OH-terminated amorphous InGaZnO4 (6.9 OH nm⁻²), surface Zn atom (bonded to 3 O, and to Cl of the adsorbate; 0.9 Å below the adsorbate-free surface's top heavy atom) beside intact adsorbed TaCl5, adsorption density 0.86 nm⁻²
functional: PBEsol ΔSCF on r2SCAN+rVV10 geometries
remark: its lab check passed, but had no case like this; one small patch, and a learned potential made the glass; the surface is metastable, as it has a lower form; at best metastable, as a reacted form is lower; a bond of the surface opens
Zn 2p3/2 relative binding energy (substrate line set to zero): 0.44 eV

hydroxylated (0001) surface of wurtzite ZnO with 5.6 bridging OH groups per nm², Zn atom (in C2H5Zn; bonded to C, and to 2 O of the surface) of the adsorbed product of the step O-H* + ZnEt2 → O-ZnEt* + C2H6, adsorption density 0.92 nm⁻²
functional: PBEsol ΔSCF on r2SCAN+rVV10 geometries
remark: not checked against measurements; the slab has an unscreened polarization field; the product may have lower forms
core-level Zn 2p3/2 binding-energy shift (relative to Zn bonded to 2 C in gaseous ZnEt2): -3.61 eV